DFT-r2SCAN predicts that O_i migration in trigonal tantalum hemicarbide (No. 164) (at the highest saddle for diffusion within the (001) plane, O next to 3 Ta and 1 C) has a closest O-Ta contact of 1.92 Å, a closest O-C contact of 2.48 Å, a distance between the O atom and the closest Ta site of the perfect lattice of 1.75 Å and an O jump distance of 1.88 Å.